First-principles data

We ran BLYP on LiTiIrSn [F-43m] (cell parameters taken from LiHfIrSn) and found that its elastic stiffness constant C<sub>44</sub> is 36.66 GPa, its ν<sub>H</sub> is 0.346, its v<sub>L</sub> (polycrystal) is 4.018 km/s, its transverse elastic wave velocity in the polycrystal is 1.950 km/s and its elastic-constant Debye temperature T<sub>D</sub> is 250.8 K. When Y3CoGaS7 [P63] is calculated with SevenNet-0 (machine-learned potential), the elastic stiffness constant C<sub>44</sub> is 25.88 GPa, the ν<sub>H</sub> is 0.313, the v<sub>L</sub> (polycrystal) is 4.665 km/s, the transverse elastic wave velocity in the polycrystal is 2.433 km/s and the elastic-constant Debye temperature T<sub>D</sub> is 296.3 K. When In<sub>2</sub>Ga<sub>3</sub>Al<sub>2</sub>Sb<sub>7</sub> [R3m] is calculated with PET-OMat-S (machine-learned potential), the elastic stiffness constant C<sub>44</sub> is 20.88 GPa, the ν<sub>H</sub> is 0.264, the empirical-model Hv is 3.483 GPa, the v<sub>L</sub> (polycrystal) is 3.793 km/s, the transverse elastic wave velocity in the polycrystal is 2.149 km/s and the elastic-constant Debye temperature T<sub>D</sub> is 224.2 K. When Sc<sub>2</sub>CS [P-4m2] is calculated with PET-OMat-S (machine-learned potential), the elastic stiffness constant C<sub>44</sub> is 33.56 GPa, the ν<sub>H</sub> is 0.352, the v<sub>L</sub> (polycrystal) is 6.666 km/s, the transverse elastic wave velocity in the polycrystal is 3.187 km/s and the elastic-constant Debye temperature T<sub>D</sub> is 393.7 K.